1. CdSnTeO6 (P312): r²SCAN+rVV10 volume 12.8 Å³/atom
2. K2NiF4-type potassium tetrafluoromanganate(II): r²SCAN volume 16.4 Å³/atom
3. triclinic Cl4Mn2O (P-1, triclinic): r²SCAN volume 21.4 Å³/atom
4. half-Heusler LiMgSb (F-43m, cubic): HSE volume 24.0 Å³/atom
5. rhombohedral Lu2W3O12 (lutetium tungstate) (R32, rhombohedral): r²SCAN volume 20.8 Å³/atom
6. ThPdAsN (P4/nmm): r²SCAN volume 18.4 Å³/atom
7. rhombohedral Cl6GdNa3 (R-3, rhombohedral): r²SCAN+rVV10 volume 26.2 Å³/atom
8. LiLu2NbO6 (R3): HSE volume 12.7 Å³/atom